First-principles data

Task: estimate the r²SCAN result for B segregated at the Σ5 (310)[001] symmetric tilt grain boundary in bcc Mo (site of lowest segregation energy, one solute atom per 0.78 nm²).
Answer: shortest B-Mo distance from the solute 2.25 Å, Bader charge of the B solute -1.12 e and Voronoi volume of the B solute 10.6 Å³